Computed values

Calculations on an atomically thin sheet of TiReS4 (+1.5% equibiaxial in-plane strain) with PBEsol+SOC yield a work function of 5.86 eV.
Calculations on an atomically thin sheet of SnIn2Se4 with PBEsol yield a work function of 5.29 eV.